Computed values

When monoclinic Np2YRb3Se6 (No. 12) is calculated with HSE06, the theoretical least direct gap is 1.91 eV.

We ran HSE06 on monoclinic IrMg2Na3O6 (No. 12) and found that its theoretical least direct gap is 1.58 eV.

When orthorhombic Ca3TeS2 (No. 71) is calculated with HSE06, the theoretical least direct gap is 2.84 eV, the theoretical band gap with spin-orbit coupling is 2.34 eV and the theoretical least direct gap with spin-orbit coupling is 2.76 eV.

When monoclinic PuTl5Se4 (No. 12) is calculated with HSE06, the theoretical least direct gap is 0.95 eV.

When monoclinic KCN7 (No. 14) is calculated with r²SCAN, the theoretical least direct gap is 3.67 eV.

When MgIrTaO6 (P42nm) is calculated with HSE06, the theoretical least direct gap is 1.65 eV.

When orthorhombic AlBiAg2S4 (No. 31) is calculated with r²SCAN, the theoretical least direct gap is 1.65 eV and the theoretical band gap with spin-orbit coupling is 1.20 eV.

We ran HSE06 on Li5PuO6 (C2/m) and found that its theoretical least direct gap is 3.26 eV.

We ran HSE06 on tetragonal TlRb3F6 (No. 139) and found that its theoretical least direct gap is 5.87 eV, its theoretical band gap with spin-orbit coupling is 4.90 eV and its theoretical least direct gap with spin-orbit coupling is 5.84 eV.

We ran HSE06 on monoclinic CsMnGa2(PO4)3·2H2O (No. 15) and found that its theoretical least direct gap is 4.93 eV.

We ran HSE06 on triclinic VBiSrO5 (No. 2) and found that its theoretical least direct gap is 4.19 eV, its theoretical band gap with spin-orbit coupling is 3.91 eV and its theoretical least direct gap with spin-orbit coupling is 4.06 eV.

We ran HSE06 on monoclinic Zn2PbK2S4 (No. 12) and found that its theoretical least direct gap is 2.46 eV, its theoretical band gap with spin-orbit coupling is 2.04 eV and its theoretical least direct gap with spin-orbit coupling is 2.25 eV.